{"formula": "hydroxylated α-Al2O3(0001) surface with 15.3 bridging OH groups per nm²", "case": "C atom (in a molecule with no bond to the surface; bonded to 2 H and 2 C; one of 2 alike) of intact adsorbed tricarbonyl(1,3-cyclohexadiene)ruthenium, coverage 0.73 per nm²", "xc": "r2SCAN on r2SCAN+rVV10 geometries", "C Bader charge (ground state) [e]": 0.06, "final-state partial charge on C from Bader analysis, including the charge of the core hole [e]": -1.06, "change in adsorbate Bader electron population from the ground state to the core-hole state (overestimates electron transfer)": 0.05}
{"formula": "amorphous HfO2 with 6.7 OH groups/nm²", "case": "C atom (bonded to 3 H and N; one of 4 alike) of intact adsorbed SiH2(NMe2)2, coverage 0.84 per nm²", "xc": "r2SCAN on r2SCAN+rVV10 geometries", "remark": "one small patch, and a learned potential made the glass", "C Bader charge (ground state) [e]": 0.23, "final-state partial charge on C from Bader analysis, including the charge of the core hole [e]": -0.80, "change in adsorbate Bader electron population from the ground state to the core-hole state (overestimates electron transfer)": 0.11, "difference between the highest and lowest initial-state C 1s shifts of like atoms [eV]": 0.39}
{"formula": "α-cristobalite SiO2(101) with 4.9 single silanols per nm²", "case": "C atom (in C3H9O4Si; bonded to 3 H and Si) of the adsorbed product of the step O-SiMe2(OMe)* + O3 → O-SiMe(OMe)(OOOMe)* (earlier: SiMe2(OMe)2 binds at O-H and loses OMe as MeOH), coverage 0.61 per nm²", "xc": "r2SCAN on r2SCAN+rVV10 geometries", "remark": "the product may have lower forms", "C Bader charge (ground state) [e]": -0.82, "final-state partial charge on C from Bader analysis, including the charge of the core hole [e]": -1.44, "change in adsorbate Bader electron population from the ground state to the core-hole state (overestimates electron transfer)": 0.08}
{"formula": "4H-silicon carbide", "case": "magnesium-vacancy pair (Mg(Si)–v(C)), 4H polytype, charge 0, on the C site with 4 Si at 1.88 to 1.90 Å and the Si site with 4 C at 1.88 to 1.89 Å, atom: C with 3 Si at 1.81 to 1.83 Å and 1 Mg at 2.08 Å, 2.1 Å from the defect", "xc": "r²SCAN", "remark": "the vacancy's electrons may be shared out unevenly", "net Bader charge on C in the ground state [e]": -2.74, "shift in the QTAIM atomic charge of C from its value in the defect-free crystal [e]": -0.01}
{"formula": "(0001) face of beta-Si3N4 bearing 6.0 OH and 6.0 NH species per square nanometre", "case": "C atom (in C11H24HfN3; bonded to H, 2 C and Hf; one of 5 alike) of reacted HfCp(NMe2)3 (turned into C11H24HfN3 (with H from the slab, on O)), coverage 0.67 per nm²", "xc": "r2SCAN on r2SCAN+rVV10 geometries", "remark": "the surface is metastable, as it has a lower form; other products may be lower", "C Bader charge (ground state) [e]": -0.12, "final-state partial charge on C from Bader analysis, including the charge of the core hole [e]": -1.27, "change in adsorbate Bader electron population from the ground state to the core-hole state (overestimates electron transfer)": 0.08, "difference between the highest and lowest initial-state C 1s shifts of like atoms [eV]": 0.19}
{"formula": "amorphous InGaZnO4 with 6.9 OH groups/nm²", "case": "C atom (in C5H8InO3; bonded to H and 2 C) of the adsorbed product of the step O-In(acac)2* + H2O → O-In(OH)(acac)* + Hacac (earlier: In(acac)3 binds at O-H and loses acac as Hacac), coverage 0.86 per nm²", "xc": "r2SCAN on r2SCAN+rVV10 geometries", "remark": "one small patch, and a learned potential made the glass; the surface is metastable, as it has a lower form; the product may have lower forms", "C Bader charge (ground state) [e]": 0.12}
{"formula": "clean (-111)-oriented monoclinic ZrO2 surface", "case": "C atom (bonded to 3 H and N; C-N 1.47 Å; one of 9 alike) of intact adsorbed Ta(NMe2)5, coverage 0.75 per nm²", "xc": "r2SCAN on r2SCAN+rVV10 geometries", "remark": "partly dissociated, with a bond stretched by over 18%", "C Bader charge (ground state) [e]": 0.36, "final-state partial charge on C from Bader analysis, including the charge of the core hole [e]": -0.78, "change in adsorbate Bader electron population from the ground state to the core-hole state (overestimates electron transfer)": 0.14, "difference between the highest and lowest initial-state C 1s shifts of like atoms [eV]": 0.61}